Computed values

- Rb2NaScF6 in Fm-3m: DFT (r2SCAN) volume 15.7 Å³ per atom
- trigonal Ba₄La₂SiTe₅ in P-3m1, no. 164: r²SCAN+rVV10 net moment 0.00 μB per atom
- orthorhombic Li₂P₂S₆ in Pnnm, no. 58: DFT (r2SCAN) energy of formation -0.66 eV per atom
- triclinic BaGeB₂O₆ in P1, no. 1: DFT (r2SCAN) volume 11.3 Å³ per atom
- monoclinic barium neodymium niobate in C2/m, no. 12: hybrid DFT (HSE06) (remark: 4f levels left out) calculated least direct gap 4.69 eV
- Cu2(CO3)Br2 in P2/c: r²SCAN+rVV10 spin polarisation of a current along its best direction 0.0 %, largest altermagnetic splitting 0.00 eV, mean altermagnetic splitting 0.000 eV, lead of the best altermagnetic order over the best other -11.1 meV per magnetic atom
- hexagonal YBeC in P-6m2, no. 187: DFT (r2SCAN) energy of formation -0.33 eV per atom
- CsSrMn2Sb4 in P4mm: DFT (r2SCAN) calculated band gap 0.00 eV
- orthorhombic BeClF in Pna2₁, no. 33: r²SCANh calculated least direct gap 7.66 eV, density 1.93 g/cm³
- hexagonal Ti₃Pd₃BeSi₂ in P-62m, no. 189: DFT (r2SCAN) shear modulus 92 GPa, Young's modulus 234 GPa
- tetragonal SrCrCl₄ in I4/mcm, no. 140: r²SCAN+rVV10 calculated band gap 1.90 eV
- tetragonal SmSbTe in P4/nmm, no. 129: DFT-PBEsol energy of formation -1.20 eV per atom
- tetragonal EuPd₂Au in P4/mmm, no. 123: DFT (r2SCAN) largest atomic moment 6.58 μB, magnetisation 0.00 T, size of the spin polarisation at Fermi level 0.0 %, lead of parallel spins over the best other order -8 meV per magnetic atom
- tetragonal CaSc₂Ge₂ in I4/mmm, no. 139: DFT (r2SCAN) energy of formation -0.67 eV per atom
- Ba4GeSiO4 in Pmn21: DFT (r2SCAN) shear modulus 23 GPa, Young's modulus 58 GPa
- CaCu5As3 in Cmcm: r²SCAN+rVV10 density 6.76 g/cm³, energy above competing phases 22 meV/atom, cohesive energy 3.87 eV/atom, states at Fermi level 0.33 per eV per atom